Computed values

Formula  Space group  System  Functional  Remark  Result
Zr<sub>6</sub>O<sub>2</sub>N  Pnnm  interstitial Cl atom  r2SCAN  with one O atom pushed out of its site  volume that one added Cl atom takes up 19.3 Å³
InIr<sub>2</sub>O<sub>6</sub>  P2<sub>1</sub>/m  interstitial Cl atom  r2SCAN  -  volume that one added Cl atom takes up 17.7 Å³; change of the cell's net moment with one Cl atom added 0.57 μB
yttrium carbodiimide (Y<sub>2</sub>(CN<sub>2</sub>)<sub>3</sub>)  C2/m  interstitial Cl atom  r2SCAN  -  volume that one added Cl atom takes up 11.3 Å³; change of the cell's net moment with one Cl atom added 1 μB
Pt2Ge5  C2/c  interstitial Cl  r2SCAN  -  volume that one added Cl atom takes up 49.8 Å³; change of the cell's net moment with one Cl atom added 0.00 μB
Co7Ge  Pmm2  interstitial Cl  r2SCAN  -  volume that one added Cl atom takes up 24.6 Å³; change of the cell's net moment with one Cl atom added 0.45 μB
YTa<sub>2</sub>N<sub>4</sub>  Cmcm  interstitial Cl atom  r2SCAN  with one N atom pushed out of its site  volume that one added Cl atom takes up 23.7 Å³
Nb8Ni2PdSb4  I-42m  interstitial Cl  r2SCAN  -  volume that one added Cl atom takes up 18.6 Å³; change of the cell's net moment with one Cl atom added 0.00 μB
perovskite lanthanum indate  -  interstitial Cl atom  r2SCAN  -  volume that one added Cl atom takes up 24.0 Å³; change of the cell's net moment with one Cl atom added 1 μB
Ti2InN  P63/mmc  interstitial Cl  r2SCAN  -  volume that one added Cl atom takes up 29.3 Å³; change of the cell's net moment with one Cl atom added 0.00 μB
Ti2CN  R-3m  interstitial Cl  r2SCAN  -  volume that one added Cl atom takes up 19.8 Å³; change of the cell's net moment with one Cl atom added 0.00 μB